Simulation summary

When the vacancy left by removing a top Ga atom (originally bonded to 6 F) and 3 F on GaF3(01-12) surface at a six-coordinate site (2.01 nm^2 surface supercell) is calculated with RPBE//r²SCAN+rVV10 (remark: not checked against measurements), the change in energy once the other metal atoms can change sites is -1.15 eV. When the vacancy left by removing a top Al atom (originally bonded to 5 F) and 3 F on α-AlF3(11-20) (1.39 nm² cell) is calculated with HSE06-D3(BJ)//r²SCAN+rVV10 (remark: not checked against measurements), the change in energy once the other metal atoms can change sites is -0.85 eV.